First-principles data

formula	symmetry	case	theory	remark	result
indium(III) sulfide (In2S3)	Cm, No. 8	2D form, layer number N = 1	mTASK	doubtful	ionization potential (IP) 7.00 eV
CuAgMoTe4 (copper silver molybdenum telluride)	P222, No. 16	-	r²SCAN+rVV10	-	formation energy referenced to the P-42m phases of Cu2MoTe4 and Ag2MoTe4 -1.673 meV atom⁻¹
ordered HfS1.4Se0.6	Cm, No. 8	2D form, layer number N = 1	r²SCAN+D3(BJ)	-	CBM depth below vacuum 4.99 eV
La-Pd-Ag compound LaPd4Ag2	I4/mmm, No. 139	gold-on-silver substitution, site fraction 1/8	r2SCAN meta-GGA	-	lattice parameter a 6.843 Å; c 5.453 Å; mean dopant-site bond length (CN = 10) 2.802 Å; change in cell volume per atom 0.022 %
ordered Mg0.375Cd0.125Zn0.5O	P3m1, No. 156	neutral magnesium monovacancy (site 1 of 3), supercell size: 48 atoms, reference: pure elements	r²SCAN+rVV10	-	E_f 8.77 eV
ordered In0.125Al0.875N	Pm, No. 6	neutral nitrogen monovacancy (site 3 of 8), supercell size: 32 atoms, reference: pure elements	r²SCAN+D3(BJ)	-	E_f 4.69 eV
Cu-Zn-Al compound Cu6Zn5Al	C2/m, No. 12	manganese-on-copper substitution (next to 1 Al and 7 Zn), site fraction 1/18	r2SCAN meta-GGA	-	electronic density of states near the Fermi level (within about 0.4 eV) 0.228 states/eV per atom; spin polarisation in the vicinity of the Fermi level -3.95 %; net spin magnetization integrated over the cell 4.021 Bohr magnetons; maximum local spin moment 3.874 Bohr magnetons
W-Rh-Zn compound W4Rh5Zn	P4/mmm, No. 123	-	DFT (PBEsol)	-	cell volume per atom 14.2 A^3/atom